DFT results

monoclinic NaOH, -2% (001) biaxial strain; PBE; electron effective mass 0.49 electron masses
AgSbTi2O6 (R3); PBEsol; electron effective mass 1.26 electron masses
PbZrO3 (P4mm); LDA; electron effective mass 0.32 electron masses
RuTl3 (P42/mnm); SCAN; electron effective mass 1.04 electron masses
W4SeS7 (Cm), -1.6% (100) biaxial strain; PBE+D3(BJ) (remark: doubtful); electron effective mass 0.46 electron masses
Cd2TeSe (P-4m2), -2.4% biaxial strain in the (110) plane; PBEsol; electron effective mass 0.05 electron masses
HfZr3O8 (P2); PBEsol; electron effective mass 1.46 electron masses
CdMnS2 (Cm), -1.2% uniaxial strain along [100]; PBE; electron effective mass 0.24 electron masses
GeSi3O8 (Pmmm), uniaxial ε_[001] = -1.5%, ε_⊥ = 0; PBEsol; electron effective mass 0.44 electron masses
Ag2TaNbO6 (R3); LDA; electron effective mass 0.80 electron masses
ZrPtS4 (P2/m), -4.5% uniaxial strain along [010], other dimensions held; PBEsol (remark: doubtful); electron effective mass 0.33 electron masses
Ge2CO6 (C222); PBEsol; electron effective mass 0.48 electron masses
CaCO3 (Pnma), +1% [001] uniaxial strain; PBE; electron effective mass 1.39 electron masses
Zr2SiN4 (Pm); GLLB-SC (remark: doubtful); electron effective mass 1.04 electron masses
TaVO5 (Pm); PBEsol+U (remark: doubtful); electron effective mass 0.64 electron masses
Pb3ZrTi2O9 (Pmm2), +3% (010) biaxial strain, out-of-plane dimension fixed; r2SCAN (remark: doubtful); electron effective mass 1.34 electron masses
MgAl2SnO6 (R32), at 12 GPa; PBEsol; electron effective mass 0.34 electron masses
AlB3N4 (Imm2); r2SCAN; electron effective mass 0.65 electron masses
K2SbNbO6 (Pm), [100]–[010] shear strain: +1.5%; PBEsol (remark: doubtful: it relaxed to a cell whose proportions differ from the given one's by over 8%); electron effective mass 0.25 electron masses
MgCdSn2P4 (I-4), +3% (001) biaxial strain, out-of-plane dimension fixed; PBEsol; electron effective mass 0.06 electron masses
cinnabar-type HgSe (P3_221); LDA; electron effective mass 1.48 electron masses; vs experimental value: HgSe (zinc blende, F-43m): electron mass 0.03 m_e
LaYO3 (R-3c); PBE (remark: doubtful); electron effective mass 0.65 electron masses
GaBN2 (P-62m), at p = 1 GPa; rev-vdW-DF2; electron effective mass 0.37 electron masses
ScInN2 (R-3m); RPBE; electron effective mass 0.74 electron masses
BiSbS3, sheet; GLLB-SC; electron effective mass 0.21 electron masses
Mg2SnSiN4 (C2), at p = 12 GPa; PBE; electron effective mass 0.28 electron masses
Sc5InN6 (P2/m); PBE; electron effective mass 0.28 electron masses
RbAlO2 (Fd-3m), +3% (110) biaxial strain; PBE; electron effective mass 0.39 electron masses
SnCO4 (I-4); PBE+D3; electron effective mass 0.61 electron masses
InAl3PAs3 (Pm); PBEsol; electron effective mass 0.28 electron masses
AlBN2 (P3m1); r2SCAN (remark: doubtful); electron effective mass 0.76 electron masses
Pb5SnS4Se2 (C2/m), -1.5% [010] uniaxial strain; r2SCAN; electron effective mass 0.15 electron masses